Simulation summary

At the r2SCAN+rVV10 level, the reaction O-Zr(NMe2)3* + H2O → O-Zr(NMe2)2(OH)* + HNMe2 (co-reactant's ligand exchange; following O-H* + Zr(NMe2)4 → O-Zr(NMe2)3* + HNMe2; the grafted Zr is bonded to two O and one OH of the surface) on hydroxylated m-ZrO2(001) with 7.5 bridging OH per nm² (1.07 nm² surface cell) shows a length of the new Zr-O bond in the product of 1.96 Å.